DFT results

Within HSE06@PBE, orthorhombic CaCl2 in Pnnm is found to have a calculated direct gap E_g,dir of 7.146 eV. When it is measured, the band gap is 10.5 eV (single crystal, XPS and quantum yield).